DFT results

## LiPt2In (space group P4/mmm, #123)
PBEsol results
calculated density: 13.94 g/cm3
density of states at the Fermi level: 0.29 per eV per atom

## HfHF3 (space group R-3m, #166)
r2SCAN results
calculated density: 7.06 g/cm3
energy above the convex hull of competing phases: 197 meV atom⁻¹
cohesion energy: 5.21 eV per atom

## TiPN3 (space group Cc, #9)
r2SCAN results
calculated density: 3.03 g/cm3
cohesion energy: 5.52 eV per atom

## SrPd2P4 (space group I4/mmm)
r2SCAN results
calculated density: 5.16 g/cm3
energy above the convex hull of competing phases: 47 meV atom⁻¹
density of states at the Fermi level: 0.12 per eV per atom

## Mg2PI (space group R-3m, #166)
r2SCAN results
calculated density: 3.61 g/cm3
energy above the convex hull of competing phases: 79 meV atom⁻¹
cohesion energy: 2.91 eV per atom

## Heusler Ir2MnAl
r2SCAN results
calculated density: 14.11 g/cm3
energy above the convex hull of competing phases: 18 meV atom⁻¹
cohesion energy: 6.02 eV per atom
density of states at the Fermi level: 0.44 per eV per atom

## CaBiS2I (space group C2/m, #12)
r2SCAN+rVV10 results
calculated density: 5.09 g/cm3
energy above the convex hull of competing phases: 20 meV atom⁻¹
cohesion energy: 3.75 eV per atom

## Li2TiCl6 (space group C2/m, #12)
r2SCAN+rVV10 results
calculated density: 2.40 g/cm3
energy above the convex hull of competing phases: -3 meV atom⁻¹
cohesion energy: 3.78 eV per atom

## MgBeAs (space group P4/nmm, #129)
r2SCAN results
calculated density: 3.44 g/cm3
energy above the convex hull of competing phases: 374 meV atom⁻¹
cohesion energy: 2.93 eV per atom
density of states at the Fermi level: 0.21 per eV per atom

## Li2MgIn4 (space group P4/mmm)
r2SCAN results
calculated density: 5.38 g/cm3
cohesion energy: 2.27 eV per atom
density of states at the Fermi level: 0.321 per eV per atom

## SnWO3F2 (space group P1, #1)
r2SCAN results
calculated density: 5.90 g/cm3
energy above the convex hull of competing phases: 48 meV atom⁻¹
cohesion energy: 5.38 eV per atom

## KSi (space group P-43n, #218)
r2SCAN results
calculated density: 1.78 g/cm3
energy above the convex hull of competing phases: -124 meV atom⁻¹
cohesion energy: 2.90 eV per atom

## Nb5Sb2Te2 (space group C2/m, #12)
r2SCAN+rVV10 results
calculated density: 8.24 g/cm3
energy above the convex hull of competing phases: 20 meV atom⁻¹
cohesion energy: 5.33 eV per atom
density of states at the Fermi level: 0.51 per eV per atom

## Na2Au (space group P6/mmm)
r2SCAN results
calculated density: 6.38 g/cm3
cohesion energy: 2.05 eV per atom
density of states at the Fermi level: 0.287 per eV per atom

## NaZr2CO2 (space group P-3m1, #164)
r2SCAN results
calculated density: 5.49 g/cm3
energy above the convex hull of competing phases: 1 meV atom⁻¹
cohesion energy: 6.54 eV per atom
density of states at the Fermi level: 0.16 per eV per atom

## Ra3Ho4O9 (space group R-3c, #167), spin-unpolarized
r2SCAN results
calculated density: 8.95 g/cm3